Simulation summary

X2-Sc2SiO5 (C2/c), at 600 K / r2SCAN / intragrain lattice thermal conductivity along a for a grain size of 100 nm 2.5 W/(m·K) / b-axis lattice thermal conductivity of a single 100 nm grain 2.1 W/(m·K) / lattice contribution to the thermal conductivity along c within one grain of size 100 nm 2.2 W/(m·K)